PBE0 predicts that zircon-type ZrSiO$_4$ has a computed minimum direct energy gap of 7.56 eV. HSE06+D3 gives half-Heusler HfPtSn a computed minimum direct energy gap of 2.51 eV. In the lab, Cs2CdGe3Se8 (P212121) shows a band gap of 2.49 eV (orthorhombic). LAK gives Cs$_2$CdGe$_3$Se$_8$ (P2$_1$2$_1$2$_1$) a computed minimum direct energy gap of 2.06 eV. optB88-vdW predicts that KIn(TeO3)2 (Pnma) has a computed minimum direct energy gap of 2.83 eV.